DFT results

Task: estimate the RPBE on rescaled r²SCAN geometries result for the bound N–vacancy pair, with the vacancy on the Al site, in Al3Ni2 [#164] (lowest in energy of the symmetry-distinct Al sites, N–Al coordination number 4, one Ni atom shifted from Ni site to Al site) (remark: not checked against measurements; the lowest interstitial has a host atom off its site, which may take a high barrier to reach; in the undisturbed crystal it would dissolve less, bind to vacancies more strongly and perhaps move faster; includes the vacancy's move to another kind of site).
Answer: binding energy of interstitial nitrogen to the vacancy excluding ZPE (positive for attraction) 0.80 eV and Eb(N–vacancy) for interstitial N (positive = bound, incl. r²SCAN ZPE) 0.80 eV

Q: What does r²SCAN+rVV10 on rescaled r²SCAN geometries give for the bound N–vacancy pair, with the vacancy on the Si site, in VSi2 [#180] (N coordinated by 1 Si and 3 V) (remark: not checked against measurements)?
A: The binding energy of interstitial nitrogen to the vacancy excluding ZPE (positive for attraction) is 1.46 eV and the Eb(N–vacancy) for interstitial N (positive = bound, incl. r²SCAN ZPE) is 1.49 eV.